Computed values

Q: What does r2SCAN give for Bi2 Ca1 Cd1 N1 P1 Sr4 in P4mm (remark: doubtful: the cell and its end members may not have kept one structure)?
A: The alloy formation enthalpy from the P4/mmm parent compounds Sr4CaCdN2Bi2 and Sr4CaCdP2Bi2 is 19.82 meV per atom.